First-principles data

## intermetallic CuAu5 (space group P2/m)
MACE-MPA-0 (machine-learned potential) results
V/N: 17.2 Å³ per atom